First-principles data

According to HISS, substitutional F at the O site in amorphous InGaZnO₄ (at an O site originally bonded to Ga at 1.92 Å, Zn at 2.00 Å, Ga at 2.11 Å, In at 2.25 Å) (remark: a learned potential made the glass; not checked against measurements; one site in one model) has a reaction energy of filling the O vacancy (negative if favourable) (from ½F2, charge 0 when empty and +1 when filled, Fermi level at the conduction band minimum) of -5.19 eV and a reaction energy of filling the O vacancy (negative if favourable) (from ½F2, charge +2 when empty and +1 when filled, Fermi level at the conduction band minimum) of -5.46 eV.
According to DFT-r2SCAN, a substitutional fluorine impurity (F_O) in an amorphous oxide of In and Zn in the atomic ratio 2:1 (mean over sites) (remark: a learned potential made the glass; not checked against measurements; the sites that gave a value needn't be typical) has a reaction energy of filling the O vacancy (negative if favourable) (from ½F2, charge 0 when empty and +1 when filled, Fermi level at the conduction band minimum) of -5.10 eV.